First-principles data

bare (0001) face of ruthenium, reaction Ru(dmbd)(CO)3 → Ru(dmbd)(CO)3* (between the inhibitors; Ru(dmbd)(CO)3 = tricarbonyl(2,3-dimethylbutadiene)ruthenium) at a full inhibitor layer of acetylacetone (enol) (bound by Hacac → C5H7O2* + ½ H2; 2.5 per nm²), less one molecule per cell,, 1.57 nm² cell
functional: r2SCAN+rVV10
remark: not checked against measurements; other bonds change too
reaction energy (from the separated reactants to the adsorbed products): -3.43 eV

bare (110) face of molybdenum, reaction MoO2Cl2 → MoO2Cl* + Cl* at a full inhibitor layer of butanal (bound by butanal → C4H7O* + ½ H2; 5.9 per nm²), 1.54 nm² cell
functional: optB88-vdW//r2SCAN+rVV10
remark: not checked against measurements; the inhibitors move aside, over an unknown barrier
reaction energy (from the separated reactants to the adsorbed products): 0.53 eV